Relaxed structures from a DFT study of interstitial Zr inside the layer in free-standing monolayer ZrNCl (β)

They can include metastable forms and reference structures, such as a clean host or a free molecule. Learned potentials proposed many of the starting structures, and made any amorphous part.

A slab (Cl54N54Zr55), relaxed in HSE06:
163
Lattice="16.2183 9.3637 0 -16.2183 9.3637 0 0 0 22" pbc="T T F"
Cl -3.617 2.138 7.869
Cl 0.009 2.139 7.868
Cl 3.6 2.079 7.897
Cl -9 5.199 7.892
Cl -5.409 5.224 7.891
Cl 1.804 5.224 7.891
Cl 5.395 5.199 7.892
Cl 8.963 5.175 7.886
Cl -1.803 5.256 7.886
Cl -14.361 8.303 7.868
Cl -10.792 8.315 7.891
Cl -7.209 8.323 7.891
Cl -3.607 8.334 7.892
Cl 0.002 8.334 7.892
Cl 3.604 8.323 7.89
Cl 7.187 8.315 7.891
Cl 10.756 8.304 7.869
Cl -9.019 11.437 7.892
Cl -5.425 11.431 7.891
Cl -1.802 11.449 7.897
Cl 1.82 11.431 7.891
Cl 5.414 11.437 7.892
Cl 9.014 11.442 7.898
Cl -3.65 14.528 7.868
Cl 0.045 14.527 7.868
Cl 3.65 14.539 7.886
Cl 14.415 8.323 7.986
Zr -1.802 1.238 9.582
Zr 12.443 7.184 9.582
Zr 0.17 16.548 9.582
Zr 1.8 1.04 9.718
Zr -7.213 4.167 9.694
Zr -3.628 4.214 9.704
Zr 0.024 4.215 9.703
Zr 3.609 4.168 9.693
Zr 7.197 4.156 9.697
Zr -12.558 7.277 9.703
Zr -8.998 7.283 9.698
Zr -5.413 7.294 9.699
Zr -1.802 7.295 9.698
Zr 1.808 7.294 9.698
Zr 5.393 7.283 9.698
Zr 8.952 7.277 9.704
Zr -10.805 10.406 9.693
Zr -7.215 10.393 9.698
Zr -3.607 10.397 9.693
Zr 0.002 10.397 9.693
Zr 3.61 10.393 9.698
Zr 7.2 10.406 9.694
Zr 10.813 10.404 9.72
Zr -5.44 13.479 9.704
Zr -1.803 13.527 9.719
Zr 1.835 13.479 9.703
Zr 5.416 13.519 9.698
N -5.414 3.146 10.144
N 1.809 3.146 10.143
N 5.404 3.121 10.146
N -1.803 3.24 10.139
N -7.206 6.248 10.146
N 3.601 6.248 10.145
N 10.709 6.183 10.139
N -12.59 9.358 10.143
N -9.007 9.359 10.145
N -5.413 9.363 10.146
N -1.803 9.366 10.146
N 1.808 9.363 10.145
N 5.402 9.359 10.146
N 8.984 9.358 10.144
N -3.622 12.466 10.143
N 0.017 12.466 10.143
N 7.209 12.484 10.146
N 1.904 15.547 10.139
N 0.023 0.013 10.157
N -10.784 6.233 10.151
N 7.179 6.233 10.151
N -3.61 6.272 10.152
N 0.006 6.272 10.151
N 12.591 9.377 10.158
N -7.231 12.465 10.151
N 3.626 12.466 10.151
N -1.803 15.58 10.157
Zr 14.415 8.323 10.998
N -1.802 1.066 11.841
N 3.625 4.181 11.85
N 12.591 7.27 11.842
N -10.785 10.414 11.85
N 0.022 16.634 11.841
N 1.904 1.1 11.861
N -7.231 4.181 11.851
N -3.621 4.181 11.858
N 0.017 4.18 11.857
N 7.209 4.162 11.856
N -12.59 7.289 11.857
N -9.007 7.288 11.856
N -5.413 7.284 11.856
N -1.802 7.281 11.856
N 1.808 7.284 11.856
N 5.402 7.288 11.856
N 8.985 7.288 11.858
N -7.206 10.398 11.856
N -3.61 10.375 11.85
N 0.005 10.375 11.85
N 3.601 10.399 11.856
N 7.18 10.414 11.851
N 10.708 10.464 11.862
N -1.802 13.407 11.861
N -5.414 13.501 11.858
N 1.809 13.501 11.858
N 5.404 13.526 11.856
Zr -1.802 3.12 12.281
Zr 5.416 3.127 12.304
Zr -5.44 3.168 12.298
Zr 1.835 3.168 12.297
Zr -10.805 6.241 12.308
Zr 0.002 6.25 12.308
Zr 7.2 6.241 12.308
Zr 10.813 6.243 12.282
Zr -7.215 6.254 12.304
Zr -3.607 6.25 12.309
Zr 3.61 6.253 12.303
Zr -12.558 9.37 12.297
Zr -8.998 9.364 12.303
Zr -5.413 9.353 12.304
Zr -1.802 9.352 12.304
Zr 1.808 9.353 12.303
Zr 5.393 9.364 12.304
Zr 8.953 9.37 12.298
Zr -3.628 12.433 12.298
Zr 0.023 12.433 12.298
Zr -7.214 12.479 12.308
Zr 3.609 12.48 12.308
Zr 7.197 12.491 12.304
Zr 1.8 15.607 12.281
Zr 0.169 0.098 12.416
Zr 12.445 9.462 12.417
Zr -1.802 15.411 12.417
Cl 14.415 8.324 14.014
Cl -3.649 2.118 14.132
Cl 0.044 2.118 14.131
Cl 3.65 2.107 14.114
Cl -9.019 5.21 14.109
Cl -5.424 5.216 14.111
Cl -1.802 5.198 14.104
Cl 1.819 5.216 14.11
Cl 5.413 5.21 14.109
Cl 9.013 5.204 14.104
Cl -14.362 8.343 14.131
Cl -10.792 8.332 14.11
Cl -7.209 8.323 14.111
Cl -3.607 8.313 14.109
Cl 0.002 8.313 14.109
Cl 3.603 8.324 14.111
Cl 7.187 8.332 14.111
Cl 10.756 8.343 14.132
Cl -9 11.447 14.109
Cl -5.41 11.422 14.111
Cl -1.802 11.392 14.115
Cl 1.805 11.423 14.11
Cl 5.395 11.448 14.109
Cl 8.963 11.471 14.116
Cl -3.615 14.509 14.132
Cl 0.01 14.509 14.132
Cl 3.599 14.568 14.104

A slab (Cl54N54Zr55, charge -1, net moment 1 μB), relaxed in r2SCAN+rVV10:
163
Lattice="16.2167 9.3627 0 -16.2167 9.3627 0 0 0 22" pbc="T T F"
Cl -3.621 2.135 7.845
Cl 0.011 2.135 7.844
Cl -14.362 8.304 7.844
Cl 10.754 8.306 7.845
Cl -3.648 14.524 7.844
Cl 0.039 14.523 7.844
Cl 3.598 2.077 7.875
Cl -9.002 5.197 7.869
Cl -5.411 5.22 7.868
Cl -1.804 5.249 7.866
Cl 1.803 5.221 7.868
Cl 5.394 5.197 7.869
Cl 8.965 5.176 7.866
Cl -10.794 8.313 7.868
Cl -7.21 8.321 7.869
Cl -3.608 8.331 7.869
Cl 0 8.331 7.869
Cl 3.602 8.321 7.869
Cl 7.186 8.313 7.868
Cl 14.412 8.321 7.933
Cl -9.019 11.436 7.869
Cl -5.424 11.429 7.868
Cl -1.804 11.446 7.876
Cl 1.816 11.429 7.868
Cl 5.411 11.435 7.869
Cl 9.011 11.44 7.876
Cl 3.644 14.538 7.866
Zr -1.804 1.234 9.569
Zr 12.442 7.184 9.569
Zr 0.166 16.546 9.568
Zr 1.795 1.037 9.709
Zr -7.214 4.168 9.685
Zr -3.631 4.208 9.696
Zr 0.022 4.208 9.696
Zr 3.606 4.167 9.685
Zr 7.193 4.153 9.689
Zr -12.561 7.278 9.696
Zr -9.001 7.28 9.69
Zr -5.412 7.29 9.69
Zr -1.804 7.294 9.689
Zr 1.803 7.29 9.69
Zr 5.393 7.279 9.69
Zr 8.953 7.278 9.696
Zr -10.805 10.402 9.685
Zr -7.216 10.394 9.69
Zr -3.61 10.394 9.685
Zr 0.002 10.394 9.685
Zr 3.608 10.394 9.69
Zr 7.196 10.402 9.685
Zr 10.813 10.399 9.71
Zr -5.437 13.477 9.696
Zr -1.804 13.528 9.709
Zr 1.829 13.477 9.696
Zr 5.415 13.516 9.689
N 0.011 0.006 10.141
N -5.42 3.14 10.136
N 1.812 3.14 10.135
N 5.397 3.116 10.138
N -1.804 3.24 10.132
N -10.79 6.229 10.143
N 7.182 6.229 10.143
N 10.705 6.18 10.132
N -7.207 6.251 10.137
N -3.607 6.267 10.143
N -0.001 6.266 10.143
N 3.598 6.251 10.137
N -12.592 9.362 10.135
N -9.004 9.354 10.137
N -5.419 9.359 10.137
N -1.804 9.368 10.138
N 1.81 9.359 10.137
N 5.396 9.353 10.137
N 8.983 9.362 10.135
N 12.598 9.369 10.142
N -7.232 12.468 10.143
N -3.617 12.462 10.135
N 0.009 12.461 10.136
N 3.623 12.468 10.143
N 7.211 12.479 10.138
N 1.903 15.543 10.132
N -1.804 15.589 10.142
Zr 14.413 8.321 11
N -1.804 1.053 11.858
N 1.903 1.099 11.869
N -7.232 4.174 11.857
N -3.617 4.181 11.865
N 0.009 4.181 11.865
N 3.623 4.174 11.858
N 7.211 4.163 11.862
N -12.592 7.28 11.865
N -9.004 7.289 11.863
N -5.419 7.284 11.863
N -1.804 7.274 11.863
N 1.81 7.283 11.863
N 5.396 7.289 11.863
N 8.983 7.28 11.865
N 12.598 7.273 11.858
N -10.79 10.414 11.857
N -7.207 10.391 11.863
N -3.607 10.376 11.858
N -0.001 10.376 11.858
N 3.598 10.391 11.863
N 7.182 10.413 11.857
N 10.705 10.462 11.868
N -1.804 13.403 11.868
N -5.42 13.503 11.865
N 1.812 13.502 11.865
N 5.397 13.526 11.862
N 0.01 16.637 11.859
Zr -1.804 3.115 12.291
Zr 5.415 3.126 12.311
Zr -5.437 3.165 12.304
Zr 1.829 3.165 12.304
Zr -10.804 6.24 12.315
Zr -7.216 6.249 12.311
Zr -3.61 6.248 12.315
Zr 0.002 6.249 12.315
Zr 3.608 6.249 12.311
Zr 7.196 6.24 12.315
Zr 10.813 6.243 12.291
Zr -1.804 9.348 12.311
Zr -12.561 9.364 12.304
Zr -9.001 9.363 12.311
Zr -5.412 9.352 12.311
Zr 1.804 9.352 12.311
Zr 5.393 9.363 12.311
Zr 8.953 9.364 12.304
Zr -3.631 12.434 12.304
Zr 0.022 12.434 12.304
Zr -7.214 12.475 12.315
Zr 3.607 12.475 12.315
Zr 7.193 12.489 12.311
Zr 1.795 15.606 12.291
Zr 0.166 0.096 12.432
Zr 12.442 9.458 12.431
Zr -1.804 15.408 12.432
Cl 3.644 2.104 14.135
Cl -9.019 5.207 14.131
Cl -5.424 5.213 14.132
Cl -1.804 5.196 14.125
Cl 1.816 5.213 14.132
Cl 5.411 5.207 14.131
Cl 9.011 5.202 14.124
Cl -10.794 8.329 14.132
Cl -7.21 8.321 14.131
Cl -3.608 8.312 14.132
Cl 0 8.311 14.132
Cl 3.602 8.321 14.131
Cl 7.186 8.329 14.132
Cl 14.412 8.321 14.068
Cl -9.002 11.445 14.132
Cl -5.411 11.421 14.132
Cl -1.804 11.393 14.135
Cl 1.803 11.421 14.132
Cl 5.394 11.445 14.131
Cl 8.965 11.466 14.134
Cl 3.598 14.565 14.124
Cl -3.648 2.118 14.156
Cl 0.039 2.119 14.156
Cl -14.362 8.337 14.156
Cl 10.753 8.337 14.156
Cl -3.62 14.507 14.156
Cl 0.012 14.507 14.156

A slab (Cl54N54Zr55, charge -2), relaxed in r2SCAN+rVV10:
163
Lattice="16.2167 9.3627 0 -16.2167 9.3627 0 0 0 22" pbc="T T F"
Cl -3.618 2.131 7.835
Cl 0.009 2.132 7.834
Cl -14.366 8.302 7.835
Cl 10.756 8.304 7.833
Cl -3.647 14.526 7.835
Cl 0.038 14.524 7.833
Cl 3.597 2.076 7.868
Cl -5.41 5.218 7.858
Cl -1.804 5.247 7.858
Cl 1.802 5.22 7.859
Cl 5.394 5.197 7.859
Cl 8.965 5.176 7.858
Cl -10.796 8.312 7.858
Cl -7.21 8.32 7.861
Cl -3.608 8.33 7.86
Cl -0.001 8.33 7.859
Cl 3.601 8.321 7.862
Cl 7.187 8.312 7.859
Cl 14.412 8.32 7.916
Cl -9.019 11.435 7.86
Cl -5.424 11.43 7.858
Cl -1.804 11.447 7.868
Cl 1.815 11.43 7.86
Cl 5.411 11.434 7.859
Cl 9.012 11.438 7.868
Cl 3.642 14.538 7.859
Cl 7.214 14.558 7.86
Zr -1.803 1.232 9.571
Zr 12.44 7.185 9.571
Zr 0.164 16.542 9.571
Zr 1.791 1.035 9.714
Zr -7.214 4.169 9.689
Zr -3.633 4.206 9.701
Zr 0.022 4.203 9.701
Zr 3.607 4.169 9.689
Zr 7.191 4.152 9.693
Zr -12.563 7.28 9.701
Zr -9.004 7.279 9.693
Zr -5.411 7.287 9.693
Zr -1.803 7.295 9.693
Zr 1.801 7.289 9.694
Zr 5.394 7.277 9.693
Zr 8.955 7.28 9.701
Zr -10.804 10.399 9.689
Zr -7.215 10.395 9.693
Zr -3.613 10.393 9.689
Zr 0.002 10.391 9.689
Zr 3.608 10.395 9.693
Zr 7.193 10.402 9.689
Zr 10.814 10.395 9.714
Zr -5.435 13.476 9.7
Zr -1.803 13.529 9.714
Zr 1.825 13.477 9.701
Zr 5.415 13.513 9.693
N -5.425 3.133 10.131
N 1.818 3.137 10.131
N -1.807 3.243 10.129
N 7.187 6.228 10.139
N -7.209 6.256 10.133
N -3.603 6.264 10.139
N -0.004 6.261 10.139
N 3.596 6.255 10.134
N 5.392 9.348 10.134
N -16.213 9.361 10.135
N -12.595 9.368 10.131
N -8.999 9.352 10.133
N -5.423 9.354 10.133
N -1.806 9.372 10.134
N 1.815 9.357 10.134
N 8.981 9.367 10.131
N 12.606 9.365 10.135
N -10.823 12.474 10.134
N -7.233 12.473 10.139
N -3.611 12.46 10.131
N 0.004 12.456 10.132
N 3.621 12.472 10.139
N 7.216 12.477 10.134
N -5.515 15.538 10.128
N 1.908 15.542 10.129
N -1.806 15.596 10.135
N 5.422 15.587 10.139
Zr 14.412 8.32 11
N -1.806 1.044 11.865
N -3.611 4.181 11.869
N 0.004 4.184 11.869
N 3.62 4.168 11.861
N -12.594 7.273 11.869
N -8.999 7.289 11.867
N -5.423 7.287 11.867
N -1.806 7.268 11.866
N 1.815 7.283 11.866
N 5.392 7.292 11.866
N 8.982 7.273 11.868
N -10.795 10.416 11.861
N -7.209 10.385 11.866
N -3.603 10.376 11.861
N -0.004 10.379 11.861
N 3.596 10.385 11.866
N 7.187 10.413 11.86
N -14.309 10.461 11.872
N 10.702 10.465 11.871
N -1.807 13.397 11.872
N -9.001 13.526 11.866
N -5.425 13.507 11.868
N 1.818 13.503 11.869
N 5.394 13.529 11.866
N 8.984 13.531 11.861
N -3.611 16.638 11.864
N 0.003 16.641 11.866
Zr -1.803 3.11 12.287
Zr 5.416 3.127 12.307
Zr -5.435 3.164 12.299
Zr 1.825 3.163 12.299
Zr -10.804 6.241 12.311
Zr -7.215 6.245 12.307
Zr -3.613 6.247 12.311
Zr 3.608 6.246 12.307
Zr 7.193 6.239 12.311
Zr 10.814 6.245 12.286
Zr 0.002 6.25 12.311
Zr -1.804 9.346 12.307
Zr -12.562 9.361 12.299
Zr -9.004 9.362 12.307
Zr -5.411 9.354 12.307
Zr 1.801 9.351 12.307
Zr 5.394 9.364 12.307
Zr 8.955 9.361 12.299
Zr -3.633 12.435 12.299
Zr 0.023 12.437 12.299
Zr -7.213 12.472 12.311
Zr 3.608 12.472 12.311
Zr 7.191 12.488 12.307
Zr 1.791 15.605 12.286
Zr 0.165 0.097 12.429
Zr 12.44 9.455 12.429
Zr -1.803 15.407 12.429
Cl 3.643 2.103 14.142
Cl -5.424 5.211 14.142
Cl -1.805 5.194 14.132
Cl 1.816 5.212 14.141
Cl 5.411 5.206 14.141
Cl 9.011 5.203 14.132
Cl -10.796 8.328 14.142
Cl -7.21 8.32 14.138
Cl -3.608 8.311 14.14
Cl -0.001 8.311 14.141
Cl 3.602 8.32 14.138
Cl 7.187 8.328 14.14
Cl 14.41 8.321 14.085
Cl -9.003 11.445 14.14
Cl -5.41 11.422 14.142
Cl -1.804 11.393 14.142
Cl 1.802 11.421 14.14
Cl 5.394 11.444 14.141
Cl 8.965 11.464 14.142
Cl 3.597 14.564 14.132
Cl 7.197 14.568 14.14
Cl -3.648 2.113 14.165
Cl 0.037 2.116 14.167
Cl -14.366 8.337 14.165
Cl 10.755 8.337 14.166
Cl -3.618 14.509 14.165
Cl 0.009 14.508 14.166

A slab (Cl54N54Zr55), relaxed in r2SCAN+rVV10:
163
Lattice="16.2167 9.3627 0 -16.2167 9.3627 0 0 0 22" pbc="T T F"
Cl -14.11 8.154 6.89
Zr -15.664 9.044 8.403
Cl 0.006 2.163 8.605
Cl -1.87 17.639 8.6
Cl -3.601 2.079 8.834
Cl 3.601 2.084 8.855
Cl -9.008 5.201 8.861
Cl -5.4 5.206 8.857
Cl -1.787 5.22 8.856
Cl 1.802 5.226 8.864
Cl 5.401 5.206 8.873
Cl 9 5.195 8.874
Cl -10.814 8.325 8.86
Cl -7.204 8.325 8.867
Cl -3.602 8.331 8.87
Cl 0.001 8.335 8.874
Cl 3.603 8.326 8.875
Cl 7.201 8.317 8.87
Cl 10.804 8.301 8.856
Cl -9.006 11.446 8.87
Cl -5.408 11.443 8.875
Cl -1.807 11.446 8.873
Cl 1.801 11.439 8.871
Cl 5.405 11.44 8.867
Cl 9.008 11.437 8.856
Cl -3.624 14.553 8.864
Cl -0.004 14.565 8.856
Cl 3.6 14.566 8.86
Zr -1.835 1.06 10.666
Zr -7.205 4.16 10.663
Zr -3.6 4.171 10.654
Zr 0.015 4.211 10.689
Zr 3.605 4.179 10.68
Zr 7.204 4.159 10.682
Zr -12.622 7.288 10.66
Zr -9.013 7.278 10.669
Zr -5.407 7.284 10.67
Zr -1.804 7.298 10.676
Zr 1.806 7.299 10.684
Zr 5.404 7.285 10.681
Zr 8.995 7.276 10.676
Zr -14.318 10.435 10.686
Zr -10.787 10.402 10.676
Zr -7.204 10.4 10.679
Zr -3.607 10.404 10.681
Zr 0 10.408 10.682
Zr 3.608 10.402 10.679
Zr 7.206 10.404 10.67
Zr 10.805 10.395 10.654
Zr -5.418 13.512 10.684
Zr -1.816 13.515 10.681
Zr 1.815 13.504 10.676
Zr 5.407 13.53 10.669
Zr 0.021 16.546 10.687
Zr -3.638 16.607 10.688
N 0.001 -0.001 10.819
N -5.397 3.116 11.105
N -1.782 3.133 11.083
N 5.403 3.123 11.13
N 1.793 3.172 11.125
N -10.81 6.241 11.122
N -7.206 6.239 11.119
N -3.6 6.246 11.119
N 7.199 6.24 11.134
N 10.788 6.227 11.137
N 0.001 6.27 11.137
N 3.603 6.251 11.138
N 12.614 9.34 11.083
N -12.574 9.356 11.121
N -8.999 9.36 11.129
N -5.404 9.361 11.132
N -1.804 9.372 11.135
N 1.803 9.371 11.138
N 5.408 9.363 11.132
N 9.008 9.358 11.119
N -7.214 12.479 11.137
N -3.612 12.481 11.138
N -0.003 12.485 11.13
N 3.612 12.476 11.129
N 7.211 12.484 11.119
N -1.85 15.587 11.125
N 1.828 15.574 11.122
N -1.798 1.039 12.774
N -7.196 4.155 12.828
N -3.592 4.157 12.818
N -0.003 4.183 12.843
N -12.614 7.284 12.833
N -9.005 7.279 12.838
N -5.404 7.278 12.838
N -1.808 7.29 12.846
N 9 7.284 12.846
N 12.593 7.274 12.843
N -14.427 10.375 12.838
N -10.8 10.403 12.845
N -7.204 10.4 12.849
N 3.609 10.402 12.849
N 7.213 10.404 12.838
N 10.822 10.395 12.818
N 1.808 13.515 12.845
N 5.411 13.522 12.838
N 0.018 16.67 12.839
N 3.601 4.162 12.85
N 7.205 4.161 12.85
N 1.804 7.291 12.854
N 5.403 7.285 12.851
N -3.607 10.404 12.851
N -0.001 10.406 12.851
N -5.411 13.518 12.854
N -1.804 13.526 12.85
Zr -16.214 9.361 13.214
Zr -5.395 3.115 13.272
Zr -1.793 3.123 13.264
Zr 1.795 3.127 13.291
Zr 5.404 3.119 13.299
Zr -10.807 6.24 13.287
Zr -7.204 6.236 13.286
Zr -3.602 6.24 13.289
Zr 3.602 6.246 13.307
Zr 7.201 6.242 13.304
Zr 10.794 6.236 13.308
Zr -0.003 6.26 13.308
Zr -12.603 9.355 13.294
Zr -9.005 9.357 13.299
Zr -5.405 9.358 13.301
Zr -1.805 9.369 13.304
Zr 1.804 9.37 13.306
Zr 5.41 9.365 13.301
Zr 9.013 9.363 13.289
Zr 12.616 9.355 13.264
Zr -7.213 12.478 13.306
Zr -3.607 12.484 13.307
Zr 0.001 12.487 13.299
Zr 3.611 12.483 13.299
Zr 7.214 12.484 13.286
Zr -1.81 15.608 13.291
Zr 1.814 15.6 13.294
Cl -3.581 2.068 15.065
Cl -0.017 2.061 15.059
Cl 3.589 2.074 15.091
Cl -8.998 5.196 15.091
Cl -5.394 5.187 15.085
Cl -1.808 5.194 15.092
Cl 1.795 5.198 15.104
Cl 5.401 5.201 15.108
Cl 9.004 5.204 15.11
Cl -14.418 8.325 15.086
Cl -10.809 8.316 15.098
Cl -7.204 8.312 15.1
Cl -3.607 8.317 15.103
Cl -0.004 8.326 15.11
Cl 3.606 8.326 15.11
Cl 7.211 8.329 15.103
Cl 10.816 8.332 15.092
Cl 14.423 8.348 15.059
Cl -9.01 11.44 15.109
Cl -5.407 11.44 15.11
Cl -1.803 11.448 15.108
Cl 1.804 11.446 15.109
Cl 5.417 11.446 15.1
Cl 9.029 11.441 15.085
Cl -3.604 14.573 15.104
Cl -0.001 14.581 15.091
Cl 3.611 14.566 15.097

A slab (Cl54N54Zr55), relaxed in HSE06:
163
Lattice="16.2183 9.3637 0 -16.2183 9.3637 0 0 0 22" pbc="T T F"
Cl -14.22 8.213 6.838
Zr -15.669 9.047 8.477
Cl -0.004 2.161 8.671
Cl 14.344 8.288 8.671
Cl -3.606 2.082 8.916
Cl 3.609 2.089 8.939
Cl -9.006 5.2 8.943
Cl -5.4 5.207 8.939
Cl -1.787 5.224 8.939
Cl 1.804 5.229 8.945
Cl -10.812 8.327 8.942
Cl -7.202 8.326 8.95
Cl 10.801 8.3 8.939
Cl 9.009 11.437 8.939
Cl -3.626 14.552 8.945
Cl -0.004 14.557 8.939
Cl 3.601 14.564 8.942
Cl 5.404 5.207 8.956
Cl -3.601 8.332 8.953
Cl 0.003 8.335 8.957
Cl 3.605 8.326 8.958
Cl 7.203 8.317 8.953
Cl -9.003 11.448 8.954
Cl -5.408 11.443 8.958
Cl -1.807 11.445 8.956
Cl 1.803 11.437 8.954
Cl 5.407 11.439 8.95
Cl -7.217 14.558 8.957
Zr -1.833 1.059 10.736
Zr -7.206 4.161 10.741
Zr -3.599 4.171 10.731
Zr -12.632 7.293 10.734
Zr -9.015 7.279 10.746
Zr -5.407 7.284 10.749
Zr 7.207 10.405 10.749
Zr 10.807 10.396 10.731
Zr 5.408 13.532 10.746
Zr 0.018 4.208 10.764
Zr 3.607 4.178 10.758
Zr 7.206 4.16 10.761
Zr -1.803 7.298 10.755
Zr 1.808 7.298 10.763
Zr 5.406 7.285 10.76
Zr 8.998 7.277 10.755
Zr -14.316 10.428 10.751
Zr -10.786 10.403 10.755
Zr -7.203 10.401 10.758
Zr -3.605 10.404 10.76
Zr 0.001 10.408 10.761
Zr 3.61 10.403 10.758
Zr -5.416 13.514 10.763
Zr -1.814 13.516 10.758
Zr 1.817 13.504 10.755
Zr 0.031 16.548 10.751
Zr -3.635 16.609 10.764
N -0.002 0.002 10.897
N -5.397 3.116 11.176
N -1.781 3.133 11.152
N 5.407 3.124 11.203
N 1.795 3.171 11.193
N -10.81 6.242 11.192
N -7.205 6.24 11.191
N -3.6 6.246 11.191
N 7.202 6.24 11.207
N 0.003 6.269 11.208
N 3.604 6.251 11.21
N 12.615 9.34 11.152
N -12.568 9.359 11.194
N -8.997 9.36 11.201
N -5.403 9.361 11.204
N -1.803 9.371 11.207
N 1.805 9.37 11.21
N 5.41 9.363 11.204
N 9.01 9.36 11.191
N -7.212 12.48 11.21
N -3.611 12.481 11.21
N -0.002 12.484 11.203
N 3.614 12.476 11.201
N 7.213 12.485 11.191
N -5.427 15.591 11.208
N -1.848 15.588 11.192
N 1.829 15.569 11.194
N -1.798 1.038 12.833
N -7.196 4.155 12.889
N -3.59 4.156 12.878
N -0.002 4.181 12.902
N 3.603 4.162 12.912
N 7.208 4.162 12.913
N -12.617 7.285 12.893
N -9.006 7.279 12.9
N -5.403 7.278 12.9
N -1.806 7.289 12.908
N 1.805 7.29 12.917
N 5.406 7.284 12.913
N 9.004 7.284 12.908
N 12.597 7.276 12.902
N -14.426 10.376 12.898
N -10.798 10.405 12.909
N -7.203 10.4 12.912
N -3.605 10.405 12.913
N 0.001 10.405 12.914
N 3.611 10.402 12.912
N 7.215 10.405 12.9
N 10.824 10.396 12.878
N -5.41 13.52 12.917
N -1.802 13.527 12.912
N 1.809 13.513 12.909
N 5.412 13.524 12.9
N 0.02 16.67 12.898
Zr -5.395 3.115 13.326
Zr -1.792 3.121 13.317
Zr 1.796 3.123 13.341
Zr -10.81 6.242 13.338
Zr -7.205 6.237 13.341
Zr -3.602 6.239 13.343
Zr -16.211 9.36 13.251
Zr -12.604 9.356 13.348
Zr 9.015 9.364 13.343
Zr 12.62 9.356 13.317
Zr 7.215 12.486 13.341
Zr -1.806 15.611 13.341
Zr 1.814 15.602 13.348
Zr 3.604 6.244 13.362
Zr 7.204 6.242 13.359
Zr 10.799 6.237 13.362
Zr -0.001 6.258 13.362
Zr -9.004 9.358 13.355
Zr -5.404 9.359 13.357
Zr -1.803 9.368 13.359
Zr 1.806 9.37 13.362
Zr 5.412 9.365 13.357
Zr -10.812 12.482 13.355
Zr -7.211 12.479 13.362
Zr -3.605 12.485 13.361
Zr 0.003 12.487 13.355
Zr 3.612 12.484 13.355
Cl -3.58 2.067 15.115
Cl -0.018 2.061 15.104
Cl 3.591 2.074 15.141
Cl -8.998 5.196 15.141
Cl -5.392 5.186 15.136
Cl -1.807 5.192 15.142
Cl -14.417 8.324 15.134
Cl -10.809 8.316 15.148
Cl 10.819 8.333 15.142
Cl 14.425 8.349 15.104
Cl 9.032 11.442 15.136
Cl 0 14.582 15.141
Cl 3.613 14.567 15.148
Cl 1.795 5.196 15.154
Cl 5.404 5.201 15.16
Cl 9.008 5.206 15.162
Cl -7.203 8.311 15.152
Cl -3.606 8.316 15.155
Cl -0.004 8.324 15.162
Cl 3.608 8.325 15.162
Cl 7.214 8.33 15.155
Cl -9.008 11.442 15.161
Cl -5.405 11.441 15.162
Cl -1.802 11.448 15.16
Cl 1.806 11.444 15.161
Cl 5.419 11.447 15.152
Cl -3.602 14.576 15.154
